According to HSE06 ΔSCF on r²SCAN geometries, an O atom (neighbours In at 2.05 Å (which has 4 O), In at 2.06 Å (6 O), In at 2.07 Å (6 O); 2.53 Å from the defect) at interstitial H (charge -1; as H on metal; nearest metals Zn at 1.6 Å, In at 1.9 Å, In at 2.9 Å, Zn at 3.1 Å and In at 3.5 Å) in amorphous In-Zn oxide (In:Zn = 5:1) (remark: not checked against measurements; a learned potential made the glass; usually not the lowest form at this charge; without the cell's charged background, about 0.2 eV higher per unit of positive charge) has an O 1s core-level shift (CLS) from the mean O binding energy in the pristine film of -0.51 eV.
At the HSE06 level, the Ga_Si–Cᵢ pair in Si (charge 0, spin 1/2, about C2v symmetry, nucleus: Ga with 1 C at 1.92 Å and 2 Si at 2.32 Å, part of the defect, 1.92 Å from the atom with the most spin) (remark: the isotropic part lacks core polarization) shows an A_iso(⁶⁹Ga) of -101 MHz and a Ga-69 dipolar hyperfine constant A_dip (A∥ = A_iso + 2A_dip) of 0.67 MHz.
At the r²SCAN+rVV10//rev-vdW-DF2 level, the reaction cyclo[CCH2CH2CH(O)CHCH2CH2CH]* → cyclo[CCH(O)CH2CH2CCHCH2CH2]* + H* on Ru(0001) (remark: not checked against measurements) shows a ΔE of reaction with adsorbates at infinite separation of -0.15 eV.
At the HSE06 level, a Si atom (bonded to 4 O at 1.62 to 1.64 Å; 1.8 Å into the amorphous SiO2 from the Si0.75Ge0.25/SiO2 interface at the channel's upper face) in a stack of HfO₂/SiO₂ gate stack on Si₀.₇₅Ge₀.₂₅(001) biaxially strained to Si (remark: one small model of the interface; the alloy is an ordered stand-in) shows a ground-state Si partial charge from intrinsic atomic orbitals of 1.83 e.
At the rev-vdW-DF2 level, the Mo_Ru defect 1.3 Å beneath the Al-terminated (100) surface of RuAl (remark: this method missed its lab check on pure metals) shows an energy to replace one ruthenium atom with molybdenum using the elemental solids as reservoirs of 1.74 eV and an energy of segregation from the corresponding site 4.3 Å deep to this site (negative if favorable) of 0.67 eV.
According to r²SCAN+rVV10//rev-vdW-DF2, CH₄(ads) on Al₃Ti(110) with Al termination (remark: the same calculation in rev-vdW-DF2 missed its lab check) has an adsorbate binding energy (negative = attractive) of -0.13 eV.
At the RPBE level, interstitial C at the WSi₂(110)/TaN(0001) coincidence interface (tetragonal WSi₂, Ta-terminated WC-type TaN) (areal solute density 1/0.71 nm⁻², commensurate 4:9 surface cells, θ = 0.2°, ε(TaN) = 3.1%, 2.3%) (remark: not checked against measurements; an idealized interface, with no sites tried inside the TaN) shows an energy of the solute at its most stable segregation site minus that at an interstitial site in bulk WSi₂ of -4.14 eV.
According to rev-vdW-DF2//r²SCAN+rVV10, the reaction Hf(NEtMe)4 → C12H31HfN4* + H* (by C-H scission; Hf(NEtMe)4 = tetrakis(ethylmethylamido)hafnium) at a full inhibitor layer of trimethoxy(propyl)silane (bound by Si(nPr)(OMe)3 → SiC5H13O2* + CH2O* + ½ H2; 2.0 per nm²) on clean W(110) (simulation cell cross-section 1.48 nm²) (remark: not checked against measurements; a product has no bond to the surface, and might desorb; the inhibitors move aside, over an unknown barrier) has an energy change of reaction from isolated reactants to adsorbed products of 0.25 eV.
According to r²SCAN ΔSCF, an O atom (neighbours Ga at 1.91 Å (which has 4 O), In at 2.11 Å (5 O), In at 2.17 Å (6 O), Ga at 2.19 Å (5 O)) in amorphous oxide of In and Ga in the atomic ratio 2:1 (quenched sample no. 1, free of defects) (remark: not checked against measurements; a learned potential made the glass) has an O 1s core-level shift (CLS) from the mean O binding energy in the pristine film of 0.20 eV.
At the r²SCAN level, an O atom (bonded to 4 Zn; 3.19 Å from the defect) at interstitial H (charge +1; as a hydroxyl; nearest metals Zn at 2.5 Å, Zn at 2.5 Å, Zn at 2.6 Å, Zn at 2.7 Å and Zn at 2.8 Å) in amorphous oxide of In and Zn in the atomic ratio 1:5 (remark: not checked against measurements; a learned potential made the glass; includes a lasting rearrangement of the glass; without the cell's charged background, about 0.2 eV higher per unit of positive charge; with the core hole its sign may differ) shows an initial-state contribution to the O 1s binding energy shift from the average over O atoms in the defect-free film of -0.12 eV and a ΔEB(O 1s, initial state) with respect to the same site in the defect-free cell of 0.08 eV.
According to HSE06 ΔSCF on r²SCAN geometries, a Zn atom (with a share of the trapped electrons; neighbours O at 1.98, 2.04 and 2.07 Å; nearest metal Zn at 2.60 Å; 1.79 Å from the defect) at an O vacancy (charge 0; the missing O was bonded to 1 In and 3 Zn; nearest metals Zn at 1.8 Å, Zn at 1.8 Å, Zn at 1.8 Å, In at 2.2 Å and Zn at 3.1 Å) in amorphous In-Zn oxide (In:Zn = 1:3) (remark: not checked against measurements; a learned potential made the glass; includes a lasting rearrangement of the glass) has a Zn 2p core-level shift (CLS) from the mean Zn binding energy in the pristine film of 0.10 eV.
At the PBEsol on r²SCAN geometries level, slip by 1/6[11-2] on (111) in ZnTe in F4̄3m, No. 216 (glide set, ε⊥ = −3% (tension positive), work against the corresponding fixed normal stress included) (remark: not checked against measurements) shows an unstable stacking-fault energy, relaxed only along the normal of 762 mJ/m² and a generalized stacking fault energy (GSFE) at the end of the slip path, relaxed only normal to the fault plane of 33.7 mJ/m².
According to PBE0-D3(BJ)//ωB97X-D3(BJ), the gas-phase dissociative electron attachment e⁻ + SiMe2(SMe) → SiMe2⁻ + SMe (remark: not checked against measurements) has a thermodynamic threshold (T = 0 K) of 2.32 eV.
At the ωB97M(2)//PBE0-D3(BJ) level, the gas-phase reaction Sb(iPr)3 → Sb(iPr)2 + iPr shows a bond dissociation energy at 298 K (as an enthalpy) of 227.4 kJ mol⁻¹.
According to HSE06, the C_O–C_O pair in baddeleyite-type HfO₂ (charge +1, spin 1/2, on the O site with 3 Hf at a mean 2.08 Å and the O site with 3 Hf at a mean 2.08 Å, about C1 symmetry, nucleus: O with 4 Hf at 2.15 to 2.26 Å, 2.98 Å from the atom with the most spin) has an isotropic ¹⁷O HFCC of -4.97 MHz, a ¹⁷O dipolar hyperfine coupling T (A∥ = a_iso + 2T) of -2.93 MHz, a ¹⁷O quadrupole coupling constant of 0.49 MHz, an EFG asymmetry parameter η of 0.40, a ∫(ρ↑ − ρ↓) dV over the atom's Voronoi cell of 0.022 electrons and an integrated s spin density inside the atomic PAW sphere of 0.001 electrons.
According to r²SCAN with half a core hole, an O atom (neighbours Ga at 1.83 Å (which has 4 O), Ga at 1.87 Å (4 O), In at 2.27 Å (6 O); 2.13 Å from the defect) at an O vacancy (charge +2; the missing O was bonded to 1 In and 2 Ga; nearest metals Ga at 2.0 Å, Ga at 2.1 Å, In at 2.2 Å, Ga at 3.2 Å and In at 3.2 Å) in amorphous In-Ga oxide (In:Ga = 3:1) (1 eV broadening, energy scale calibrated to ZnO's measured peak) (remark: such values missed their lab check; a learned potential made the glass) has an O K-edge absorption onset at a cross section of 0.25 Mb of 532.06 eV, an E_centroid (O K-edge XAS, 528–548 eV) of 538.81 eV, an E_peak (O K-edge XAS, peak 1 of 4) of 534.8 eV, an O K-edge XAS peak position (peak 2 of 4) of 536.2 eV, a position of the 3rd of 4 oxygen K-edge X-ray absorption peaks of 539.8 eV and an O K-edge XANES peak energy (peak 4 of 4) of 545.9 eV.
According to B3LYP-D4/C-PCM, the fifth intermediate in the aqueous cleavage of the Si-N bond of Si(NH2)2F-NHSiH3 (a cluster model of silicon nitride) by NH3 (3 further explicit waters, etchant at 1 mol/L, associative path; at this point: adduct) has a Si–N distance to the leaving group of 2.021 Å, an internuclear separation R(Si–O) of the new bond of 1.754 Å and a ∠(new ligand–central atom–leaving group) of 88 deg.
According to r²SCAN, the Σ3 (110) twist grain boundary in fcc Ir (remark: not checked against measurements; the cut leaves faces that lie above the crystal's plain ones) has a work of separation (W_sep) of 5.38 J/m2.
According to r²SCAN+rVV10 with PBEsol's Born charges and ε∞, the RP-type layered perovskite Ca₃Hf₂O₇ ((001) film at -2% biaxial strain, space group Cmc21, the ideal Ruddlesden-Popper cell's axes a ≤ b, single domain at 0 K and fixed strain) (remark: not checked against measurements) has a cross-plane relative permittivity εr from the D–E chord between ±1 MV/cm of 22.0, an out-of-plane induced polarization at 1 MV/cm of 1.86 μC/cm2 and an out-of-plane energy storage density at 1 MV/cm of 0.93 J/cm³.
According to r²SCAN, P21/c ZrO₂ with 3.12% of the cations replaced by Mg, charge-balanced by O vacancies at 1.56% site concentration (0% biaxial strain relative to the polar phase's (111) plane, lowest-energy orientation for this phase, one Zr₃₁MgO₆₃ SQS cell) (remark: not checked against measurements; the monoclinic phase is strongly distorted) has a calculated E_gap (counting any defect levels) of 4.30 eV.
At the LC-ωPBE-D3(BJ)/SMD//B3LYP-D4 level, the SiON wet-etch step in which F⁻ cleaves the Si-O bond of the model cluster Si(NH₂)₃-OSiH₃ in water (1 M etchant, 3 more waters treated explicitly, associative channel) (remark: this method missed its lab check) shows a relative Gibbs energy of the pre-reactive complex (25 °C, separated reactants as zero) of 36.1 kJ mol⁻¹, a free energy of the Si–F bond-forming transition state TS1 relative to the isolated reactants at 25 °C of 58.8 kJ mol⁻¹, a ΔG of the adduct intermediate with respect to the separate reactants at 25 °C of 34.9 kJ mol⁻¹, a ΔG(isolated reactants → transition state 2) for cleavage of the Si–O bond at 25 °C of 77.6 kJ mol⁻¹ and a ΔG of the product complex vs. separated reactants (25 °C) of 17.1 kJ mol⁻¹.
At the scalar-relativistic CCSD(T) level, an isolated pair of neutral Mg and Cs atoms (lowest electronic state found, relative to the separate atoms) (remark: not checked against measurements) shows an interaction energy at a separation of 0.2 Å of 11420.8 eV, an interaction energy at a separation of 0.25 Å of 7053.9 eV, an interaction energy at a separation of 0.3 Å of 4703.0 eV, an interaction energy at a separation of 0.35 Å of 3263.2 eV, an interaction energy at a separation of 0.4 Å of 2306.0 eV and an interaction energy at a separation of 0.45 Å of 1674.2 eV.
At the HISS level, a Li_Ga center in GaN (total magnetic moment 1 μB for q = -1 and 0 μB for q = -2) shows a ΔQ (-1/-2) of 1.93 amu^½ Å and a largest shift in atomic position between the relaxed -1 and -2 charge states of 0.28 Å.
According to r²SCAN, a Ga atom (bonded to 4 O; 3.67 Å from the defect) at an O vacancy (charge +2; the missing O was bonded to 1 In and 2 Ga; nearest metals Ga at 1.9 Å, Ga at 2.0 Å, In at 2.6 Å, In at 3.0 Å and Zn at 3.5 Å) in a-InGaZnO₄ (low density, 5.24 g/cc) (remark: such values missed their lab check; a learned potential made the glass) has a nuclear quadrupole coupling constant C_Q of ⁷¹Ga of -9.4 MHz and an EFG asymmetry parameter η of 0.69.
At the HSE06 + Boltzmann transport with a constant mean free path level, LuNiGa2 in Cmcm (r2SCAN structure, axes a < c < b) (remark: the same calculation in r2SCAN missed its lab check) shows a Hall carrier concentration nH at 295 K (from the magnitude of the mean RH) of 1.54 ×10²² cm⁻³ and a Hall mobility μH at 295 K per nanometer of mean free path of 2.53 cm²/Vs.
According to transition-state theory on CCSD(T)//PBE0-D3(BJ), the gas-phase reaction SbH2(OiPr) → SbH + iPrOH (remark: not checked against measurements; the products need a change of spin) has a log10 of the high-pressure-limit rate constant in s⁻¹ at 200 °C of -7.6, a log10 of the high-pressure-limit rate constant in s⁻¹ at 300 °C of -4.0 and a log10 of the high-pressure-limit rate constant in s⁻¹ at 400 °C of -1.4.
According to HSE06, the Vac_Si–Hᵢ pair in zinc-blende SiGe (an ordered alloy, charge -2, spin 1/2, about Cs symmetry, nucleus: Ge with 4 Si at 2.41 to 2.43 Å, 4.17 Å from the atom with the most spin, mean of 2 alike) (remark: the isotropic part lacks core polarization) has an isotropic ⁷³Ge hyperfine constant of -11.4 MHz and a ⁷³Ge anisotropic hf coupling A_aniso (A∥ = A_iso + 2A_aniso) of -1.77 MHz.
According to r²SCAN-D4/SMD//B3LYP-D4 with no outer waters, the aqueous half-reaction [Mn(OH)(H2O)5]²⁺ + H⁺ + e⁻ ⇌ [Mn(H2O)6]²⁺ (remark: the same calculation in ωB97M-V/SMD missed its lab check; the method's mean absolute error on like measurements is 0.26 V) has an E° vs SHE of 1.13 V.
According to HISS, interstitial H near the interface of HfO2 on In-terminated InP(001) (0.1 Å into the amorphous HfO2 from interface 2, the lower cation-terminated (001) face of InP against HfO2, bonded to 1 O at charge +1, bonded to 1 O at charge -1) (remark: one site in one model; one charge is only metastable; the H stays a proton, with its electrons on the stack's own atoms; the same calculation in HSE06 missed its lab check) has a thermodynamic charge-state transition energy (+1/0) from the valence band top of InP of 2.14 eV.
At the r²SCAN level, C migration by the vacancy mechanism in bixbyite In2O3 in Ia-3 (path: the lowest for long-range travel, on O's site, paired with a vacancy of O, charge 0) (remark: depends on the cell's size; a rival form or path lies close; not checked against measurements) shows a migration barrier at a hydrostatic volumetric strain of -1.5% of 2.034 eV, a migration barrier at a hydrostatic volumetric strain of +1.5% of 1.981 eV, a lowest migration barrier over all orientations under -2% biaxial strain in the (001) plane of 1.885 eV, a lowest migration barrier over all orientations under +2% biaxial strain in the (001) plane of 1.730 eV, a diffusion barrier for the most favourable orientation under uniaxial [110] loading, strain -1% of 1.965 eV and a diffusion barrier for the most favourable orientation under uniaxial [110] loading, strain +1% of 1.948 eV.
According to scalar-relativistic LDA, the Pd + Pt system (two neutral atoms in free space) (lowest-lying state found, central collision (b = 0), energy in the centre-of-mass frame) (remark: not checked against measurements) has a minimum internuclear distance at a collision energy of 300 eV of 0.971 Å, a minimum internuclear distance at a collision energy of 1000 eV of 0.739 Å and a minimum internuclear distance at a collision energy of 3000 eV of 0.544 Å.
At the PBEsol ΔSCF on r²SCAN+rVV10 geometries level, an O atom (in C6H18N3O3Zr; bonded to 2 O) of the adsorbed product of the step O-Zr(NMe2)3* + O3 → O-Zr(NMe2)2(NMeCH2-OOOH)* (earlier: Zr(NMe2)4 binds at O-H and loses NMe2 as HNMe2) on hydroxylated (1̄11) face of monoclinic-phase ZrO₂ bearing 4.5 bridging OH groups per square nanometer (areal coverage of 0.75 per square nanometer) (remark: its lab check passed, but had no case like this; the product may have lower forms; less sure, as electrons probably drifted into a level that the hole pulls down) shows an O 1s core-level binding energy (CLBE, from the surface's pre-adsorption vacuum level, aligned to one measured peak) of 539.53 eV and an O 1s binding energy shift relative to the substrate peak of 4.70 eV.